compound & system & functional & remark & minimum segregation energy over all sites, relative to a substitutional site in bulk TiSi₂ (negative if bound) [eV] \\
\hline
Sb substituting for Si at the (011) twin boundary in C54 TiSi2 & one solute atom per 1.13 nm², with a the shortest axis and c the longest & r²SCAN & not checked against measurements & -0.13 \\